{"formula": "AgSn5", "sg": "Fmmm", "case": "In on the Ag site, 1 out of 4", "xc": "LDA", "remark": "doubtful: it includes the strain energy of another functional's geometry", "substitutional energy [eV]": 0.24}
{"formula": "Rb2Ag2ZrSe2Te2", "sg": "C2", "case": "Ba on the Rb site, 1 out of 8", "xc": "r²SCAN", "substitutional energy [eV]": -0.08}
{"formula": "scrutinyite (PbO2)", "case": "Cl on the O site, 1 out of 16", "xc": "LDA", "substitutional energy [eV]": 1.56}
{"formula": "Ag5Bi2O6", "sg": "P-31m", "case": "Cu on the Ag site (3-fold site), 1 out of 15", "xc": "MS1", "remark": "doubtful: it includes the strain energy of another functional's geometry", "substitutional energy [eV]": -0.10}
{"formula": "CaGa2O4", "sg": "Fd-3m", "case": "Na on the Ca site, 1 out of 4", "xc": "optB86b-vdW", "remark": "doubtful: it includes the strain energy of another functional's geometry", "substitutional energy [eV]": 4.65}
{"formula": "ZrCoNiSn", "sg": "F-43m", "case": "Pd on the Co site, 1 out of 8", "xc": "GGA-PBEsol", "substitutional energy [eV]": -0.67}
{"formula": "Cu2Al3", "sg": "P-3m1", "case": "Si on the Al site (6-fold site), 1 out of 18", "xc": "r²SCAN", "substitutional energy [eV]": 1.05}
{"formula": "Cs2SnSb2", "sg": "C2/c", "case": "Si on the Sb site, 1 out of 12", "xc": "r2SCAN+rVV10", "remark": "doubtful: it includes the strain energy of another functional's geometry", "substitutional energy [eV]": 1.63}
{"formula": "Cd2SnO4", "sg": "Pbam", "case": "P substituting for O (5-fold site), 1 in 16", "xc": "GGA-PBEsol", "substitutional energy [eV]": 4.65}
{"formula": "Co2HfSi2", "sg": "I4/mmm", "case": "Ag on the Co site, 1 out of 10", "xc": "HSE06", "substitutional energy [eV]": 2.66}
{"formula": "Y2ZnAl", "sg": "Fm-3m", "case": "Ga substituting for Zn, 1 in 8", "xc": "PET-OMat-S (machine-learned potential)", "substitutional energy [eV]": -0.39}
{"formula": "CaAg2Se2", "sg": "P-3m1", "case": "Zn substituting for Ag, 1 in 12", "xc": "HSE06", "remark": "doubtful: the k-mesh, or the interpolation on it, may be too coarse", "substitutional energy [eV]": 0.87}
{"formula": "MoAl5", "sg": "P6_322", "case": "Ir on the Al site (site 2 of 3), 1 out of 40", "xc": "N12", "remark": "doubtful: it includes the strain energy of another functional's geometry", "substitutional energy [eV]": -0.13}
{"formula": "Ag2V3S6Te", "sg": "P-62m", "case": "Cu on the Ag site, 1 out of 6", "xc": "optB88-vdW", "remark": "doubtful: it includes the strain energy of another functional's geometry", "substitutional energy [eV]": 0.36}
{"formula": "rutile RuO2", "case": "Er on the Ru site, 1 out of 8", "xc": "PET-OMat-S (machine-learned potential)", "substitutional energy [eV]": -5.16}
{"formula": "CdInGaO4", "sg": "Cm", "case": "F on the O site (next to 2 Cd, 1 Ga and 1 In), 1 out of 16", "xc": "r²SCAN", "substitutional energy [eV]": -0.60}